Calculated properties

* coincidence interface of Si-terminated CoSi2(111) with Al-terminated α-Al2O3(0001), 7:4 heterointerface supercell, azimuthal angle 19.1°, misfit strain of 4.5% and 4.5% accommodated in Al2O3: DFT-PBEsol (remark: the same calculation in r2SCAN missed its lab check; an idealized interface; the partner is strained, as a thick film wouldn't be) work of adhesion 0.73 J/m²
* P42/nmc tetragonal Hf0.5Zr0.5O2, Cd on 6.25% of cation sites, compensating O vacancies on 3.12% of O sites, 0 GPa, Hf15Zr15Cd2O62 quasirandom supercell, single configuration: DFT-HSE06 (remark: the same calculation in r2SCAN+rVV10 missed its lab check; the tetragonal cell is distorted, and is tetragonal only on average) average clamped static dielectric constant 33.2, lowest principal clamped static permittivity ε^S 24.7, middle principal static relative permittivity at fixed strain 30.9, largest principal static relative permittivity ε^S 43.9
* one Bi atom on free-standing pristine monolayer InSe: r2SCAN+rVV10 (remark: not checked against measurements; assumes that the spin changes freely) barrier to cross the sheet from its landing position 1.69 eV
* BAs (F-43m), Si on B's site at the coherent twin boundary on (111), a rotation twin, charge +1, relative to its site in the bulk on the polar fault's lower-energy side: HSE06 on r2SCAN geometries (VASP) (remark: not checked against measurements; uncertain by about 0.005 eV from the potential step across the fault) site energy at 1.1 Å from the fault center toward the anion face (hexagonal stacking) -0.050 eV, E_seg (cubic stacking, 1.7 Å from the fault midplane toward the cation face) -0.005 eV
* amorphous SiO2 with 4.1 OH per nm², etch step (*O)SiF3 + CH2F2(g) → *OCH2F + SiF4(g) (CH2F2 breaking the last Si-O back bond; once the site has reacted with 2 HF), at the Si that starts bonded to F at 1.56, F at 1.57, F at 1.57 and O at 1.60 Å, whose 1.60 Å bond breaks, 1.45 nm² cell: HSE06-D3(BJ)//r2SCAN+rVV10 (remark: one patch of a glass that a learned potential made; one site of one small amorphous model; the surface is metastable, as it has a lower form) computed E_gap (thin slab, incl. surface states, before reaction) 7.52 eV, highest occupied level of the slab relative to the vacuum level before reaction -9.15 eV, E_LUMO (slab, before reaction, vs. vacuum) -1.62 eV, computed thin-slab energy gap at the reaction saddle point, taking surface states into account 3.95 eV, computed thin-slab band gap including surface states after the reaction step and removal of any gaseous product 7.31 eV, slab HOMO energy vs. vacuum after reaction, with any gas-phase product removed -8.73 eV
* monoclinic P21/c Hf0.5Zr0.5O2 doped with 6.25% Ti on the cation sites, polar-phase (111) in-plane lattice, ε∥ = 0%, this phase in its lowest-energy epitaxial orientation, single quasirandom Hf15Zr15Ti2O64 supercell: r2SCAN+rVV10 (remark: the monoclinic phase is strongly distorted) V/N_cation 34.98 Å³, average in-plane normal stress, (σ1 + σ2)/2, tension positive 2.8 GPa
* a-InGaZnO4 (cooling rate 270 K/ps), O atom (bonded to 2 Ga and 2 Zn; 3.38 Å from the defect) at an O vacancy (charge +2; the missing O was bonded to 1 In, 1 Ga and 1 Zn; nearest metals Zn at 1.7 Å, In at 2.1 Å, Ga at 2.9 Å, Zn at 3.2 Å and Zn at 3.5 Å): DFT-r2SCAN (remark: not checked against measurements; a learned potential made the glass; includes a lasting rearrangement of the glass; without the cell's charged background, about 0.2 eV higher per unit of positive charge; with the core hole its sign may differ) initial-state oxygen 1s core-electron binding energy minus its mean value in the film without defects 0.54 eV, initial-state O 1s core-level binding energy shift relative to the same atom in the defect-free structure 0.16 eV
* reaction Ru(C2H5)Cp(CO)2* + O* → Ru(cyclo[CCHCHCHCH])(C2H5)(CO)2* + OH* on Ru(0001): RPBE//rev-vdW-DF2 (remark: this method puts whole depositions too far uphill; a ligand is bound by another atom than usual) energy change of the surface reaction, each species adsorbed on its own -0.46 eV
* gas-phase reaction InH2(NEt2) → InH(NEt2) + H: a collision-limit estimate on PBE0-D3(BJ) (remark: not checked against measurements) common logarithm of an upper bound on the high-pressure-limit rate constant in s⁻¹ at 200 °C -14.9, common logarithm of an upper bound on the high-pressure-limit rate constant in s⁻¹ at 300 °C -9.4, common logarithm of an upper bound on the high-pressure-limit rate constant in s⁻¹ at 400 °C -5.5
* added ruthenium atom in sp²-hybridized amorphous BN, charge state q = +2, lowest-energy site per supercell, averaged over supercells: DFT-r2SCAN (remark: the glass is a bond-switching model) Bader charge of Ru 0.88 e, net spin magnetization 0.7 μ_B
* the reaction IrF6(g) + 3/2 Al(CH3)3(g) → IrAl(s) + 1/2 AlF3(g) + 9/2 CH3F(g): ωB97M-V with measured sublimation enthalpies and rev-vdW-DF2's formation energy of the solid (remark: this method missed its lab check) reaction enthalpy at 298 K -8.68 eV
* pair of neutral Kr and Os atoms in vacuum, lowest-lying state found, unrestricted orbitals: scalar-relativistic r2SCAN number of unpaired electrons (nα − nβ) at r = 0.35 Å 2, number of unpaired electrons (nα − nβ) at r = 0.4 Å 0.00, number of unpaired electrons (nα − nβ) at r = 0.45 Å 0.00, number of unpaired electrons (nα − nβ) at r = 0.5 Å 0.00, number of unpaired electrons (nα − nβ) at r = 0.6 Å 0.00, number of unpaired electrons (nα − nβ) at r = 0.7 Å 0.00
* H-covered Si(111), reaction SiHCl3(g) + H* → SiHCl2* + HCl(g) (exchange with a surface group; the two bonds swap partners) at a surface Si atom, 1.15 nm² cell: r2SCAN+rVV10 (remark: its k-points omit Γ, so the gap may be too wide) highest occupied level of the slab relative to the vacuum level before the reaction -5.00 eV, pre-reaction slab LUMO (vs. vacuum) -3.74 eV, slab HOMO energy vs. vacuum after reaction (any gas-phase product removed) -5.26 eV
* otherwise pristine GaP(001)-2×4 in the mixed-dimer model, reaction H* + H* → H2(g) (recombinative desorption) at the two atoms of one dimer (Ga-H and P-H), cell cross-section 2.36 nm² parallel to the surface: transition-state theory on ωB97M-V//r2SCAN+rVV10 (remark: r2SCAN+rVV10 missed its lab check on barriers; a higher saddle may lie on the way; the surface rearranged as it relaxed) log10(k/s⁻¹) at 400 °C 1.3, log10(k/s⁻¹) at 550 °C 3.5, log10(k/s⁻¹) at 700 °C 5.0
* gaseous Rh(C2H4)2, name: bis(ethylene)rhodium: ωB97M-V//ωB97X-D3(BJ) (remark: not checked against measurements) IP_vert 7.05 eV, vertical electron detachment energy of the anion 1.14 eV
* BaTiO3 perovskite, (001) epilayer, biaxial strain 0%, SG R3m, pseudocubic a ≤ b, single domain, T = 0 K, const. strain: DFT-PBEsol (remark: the same calculation in r2SCAN+rVV10 missed its lab check; the cell is polar, so this may be a frozen ferroelectric's response) orientationally averaged static dielectric constant 56.5, out-of-plane static dielectric constant 55.6, static dielectric tensor component εaa 57.0, εb(0) 57.0, static dielectric tensor component εcc 55.5
* A-type La2O3, substitutional Sn on the La site (Sn_{La}), charge state +1, at the O site coordinated by 4 La at 2.37–2.45 Å: DFT-r2SCAN Bader charge of one La atom 5.4 Å from the defect center 2.10 e
* gaseous Ir(OAc)⁻, doublet, rearranged, anion of: (acetato)iridium: PBE0-D3(BJ)//ωB97X-D3(BJ) (remark: a ground state's spin is unsure) relative electronic energy of the quartet state (doublet = 0) 0.02 eV
* a-Al2O3 (7.2 OH/nm²), reaction OH* + HCOOH → O2CH* + H2O, 1.11 nm² surface unit cell, gas-phase pressure of 10 Pa: transition-state theory on r2SCAN+rVV10 (remark: this method missed its lab check on sticking probabilities; includes a surface proton's move; one patch of a glass that a learned potential made; the slab has a lower form; with estimated vibrations) kB T² d ln k/dT for the reaction from the adsorbed state at 250 °C 0.22 eV, log10 A (s⁻¹), reaction from the adsorbed state, 250 °C 13.1, log10 of the first-order rate constant for reaction of the adsorbed species, in s⁻¹, at 250 °C 11.0
* monoclinic HfO2 (P21/c, #14), substitutional Ni on the Hf site (Ni_{Hf}), charge +2, spin 1, about C1 symmetry, nucleus: Ni with 6 O at 1.84 to 2.01 Å, part of the defect, 1.94 Å from the atom with the most spin: DD-PBE0 on HSE06 geometries (remark: not checked against measurements; a lower, rearranged state exists) eQV_zz/h for ⁶¹Ni 14.1 MHz
* gas-phase dissociative electron attachment e⁻ + TeH(tBu) → Te(tBu)⁻ + H: ωB97M-V//ωB97X-D3(BJ) (remark: not checked against measurements) reaction threshold energy from thermochemistry at 0 K 0.94 eV
* gaseous Cu(hfac), name: (hexafluoroacetylacetonato)copper: r2SCAN-D4//ωB97X-D3(BJ) (remark: not checked against measurements; the double hybrid and the other functionals disagree) IP_vert 8.71 eV, IP_ad 8.38 eV
* gas-phase dissociation AlMe2Br⁻ → AlMe2 + Br⁻: ωB97M-V//ωB97X-D3(BJ) (remark: not checked against measurements) energy of dissociation at 0 K 1.67 eV
* amorphous hydrogenated silicon with 10 at.% hydrogen content (simulated as H12Si108), one NH3 molecule: transition-state theory on r2SCAN+rVV10 (remark: not checked against measurements; a learned potential made the glass; for the intact gas, which may also react with the glass; uncertain by an order of magnitude or more; a real film may be far more permeable; in some cells the gas only turns or shifts at the saddle, or the barrier is only a lower bound for its path, or a lower path may be missing, or the top is approximate, as no saddle converged, or what the saddle joins is unconfirmed, or another electronic state may be lower) log₁₀[P/(mol m⁻¹ s⁻¹ Pa⁻¹)] for the dilute gas at 200 °C, 5-cell median -44.5, log₁₀[P/(mol m⁻¹ s⁻¹ Pa⁻¹)] for the dilute gas at 400 °C, 5-cell median -35.9